Computed values

As2Cs2HgK2 (No. 166), neutral antisite mercury on the arsenic sublattice, 28-atom cell, chemical potentials of the pure elements / HSE06 (remark: doubtful: it includes the strain energy of another functional's geometry) / ΔE_f 1.83 eV
Au8CaNi4 (No. 12), neutral interstitial gold, 26-atom cell, chemical potentials of the pure elements / r2SCAN (remark: doubtful: a label or description may not fit the structure that was computed) / ΔE_f 2.19 eV
AlNb3Ru4 (No. 123), neutral niobium vacancy (14-fold site), 32-atom cell, chemical potentials of the pure elements / r2SCAN / ΔE_f 1.44 eV
Ag2CdS2Se2Sn (No. 5), neutral silver vacancy, 32-atom cell, chemical potentials of the pure elements / MACE-MPA-0 (machine-learned potential) / ΔE_f 0.62 eV
Ga2La2Ni3 (No. 11), neutral antisite nickel on the gallium sublattice, 28-atom cell, chemical potentials of the pure elements / r2SCAN / ΔE_f 0.94 eV
CaO4Rh3 (No. 223), neutral rhodium vacancy, 32-atom cell, chemical potentials of the pure elements / TM (remark: doubtful: it includes the strain energy of another functional's geometry) / ΔE_f 1.30 eV
ordered MgPbSe1.5Te0.5 (No. 1), neutral interstitial selenium, 32-atom cell, chemical potentials of the pure elements / PET-MAD-S 1.6 (machine-learned potential) / ΔE_f 0.20 eV
Ir4Sn4Sr3 (No. 121), neutral strontium vacancy, 33-atom cell, chemical potentials of the pure elements / r2SCAN / ΔE_f 2.47 eV
Hf2MoGa5 (I4/mmm), neutral Ga vacancy (next to 8 Ga and 4 Hf), 32-atom cell, from the pure elements / r2SCAN / ΔE_f 0.24 eV
In3NiSi2Y3 (No. 157), neutral interstitial yttrium, 27-atom cell, chemical potentials of the pure elements / r2SCAN / ΔE_f 4.30 eV
AlAu2Sr2 (No. 43), neutral oxygen interstitial, 30-atom cell, chemical potentials of the pure elements / PBEsol / ΔE_f -4.72 eV
CMoNZr (No. 143), neutral molybdenum vacancy (6-fold site), 36-atom cell, chemical potentials of the pure elements / TPSS (remark: doubtful: it includes the strain energy of another functional's geometry) / ΔE_f 2.53 eV
CGaNbTi (No. 186), neutral antisite titanium on the niobium sublattice, 32-atom cell, chemical potentials of the pure elements / PET-OMat-S (machine-learned potential) / ΔE_f -0.34 eV
CdSSe5Zn5 (No. 8), neutral zinc vacancy (site 4 of 5), 36-atom cell, chemical potentials of the pure elements / SG4 / ΔE_f 3.18 eV
CeNi2P2 (No. 139), neutral antisite nickel on the phosphorus sublattice, 25-atom cell, chemical potentials of the pure elements / PET-OMat-S (machine-learned potential) / ΔE_f 1.26 eV
Zr4N5 (C2/m), neutral Zr vacancy (site 1 of 2), 27-atom cell, N-rich / r2SCAN+SOC / ΔE_f 2.60 eV
B3Ca4LiN6 (No. 229), neutral hydrogen interstitial, 28-atom cell, chemical potentials of the pure elements / PBEsol / ΔE_f 1.63 eV
ordered In0.875Ga0.125As0.75Sb0.25 (No. 6), neutral indium vacancy (site 2 of 7), 32-atom cell, chemical potentials of the pure elements / MACE-MPA-0+D3(BJ) (machine-learned potential) / ΔE_f 1.24 eV
InIr2Mg (No. 123), neutral antisite iridium on the indium sublattice, 32-atom cell, chemical potentials of the pure elements / SevenNet-l3i5 (machine-learned potential) / ΔE_f 0.81 eV
Mo3S10Ta2, neutral sulfur vacancy (site 1 of 5) in a sheet, 30-atom cell, chemical potentials of the pure elements / HSE06 (remark: doubtful: it includes the strain energy of another functional's geometry) / ΔE_f 2.75 eV
Ag4BiIn (No. 216), neutral antisite indium on the bismuth sublattice, 24-atom cell, chemical potentials of the pure elements / PET-OMAD-S (machine-learned potential) / ΔE_f 0.01 eV
In4Sb3Se (No. 121), neutral selenium vacancy, 32-atom cell, chemical potentials of the pure elements / PBEsol / ΔE_f 0.87 eV
Ba8Rh3Ag (R-3m), neutral Ba vacancy (next to 3 Rh), 24-atom cell, from the pure elements / PBEsol / ΔE_f 2.87 eV
AuCa2Pt (No. 38), neutral antisite platinum on the gold sublattice, 24-atom cell, chemical potentials of the pure elements / r2SCAN+SOC / ΔE_f -0.11 eV
SSe7TaW3 (No. 156), neutral selenium vacancy (site 6 of 7), 36-atom cell, chemical potentials of the pure elements / rVV10 / ΔE_f 3.00 eV
Mg2RhZr (No. 12), neutral antisite rhodium on the magnesium sublattice (12-fold site), 32-atom cell, chemical potentials of the pure elements / r2SCAN / ΔE_f -0.44 eV
anti-ThCr2Si2-type BiLa2O2, neutral oxygen vacancy, 25-atom cell, chemical potentials of the pure elements / WC (remark: doubtful: it includes the strain energy of another functional's geometry) / ΔE_f 6.27 eV
AlAuNb (No. 194), neutral niobium vacancy, 36-atom cell, chemical potentials of the pure elements / MS0 (remark: doubtful: it includes the strain energy of another functional's geometry) / ΔE_f 1.14 eV
YCu6O8Cl (Fm-3m), neutral Cu vacancy, 32-atom cell, from the pure elements / vdW-DF2 (remark: doubtful: it includes the strain energy of another functional's geometry) / ΔE_f 2.96 eV
AlMo3N6W2 (No. 156), neutral molybdenum vacancy (site 3 of 3), 48-atom cell, chemical potentials of the pure elements / LDA (remark: doubtful: it includes the strain energy of another functional's geometry) / ΔE_f 2.99 eV
Bi2Se3 (P-1), neutral Se vacancy (4-fold site), 30-atom cell, Bi-rich / r2SCAN / ΔE_f 1.14 eV
AlBaFGe (No. 129), neutral fluorine vacancy, 32-atom cell, chemical potentials of the pure elements / PBEsol+D3(BJ) (remark: doubtful: it includes the strain energy of another functional's geometry) / ΔE_f 5.49 eV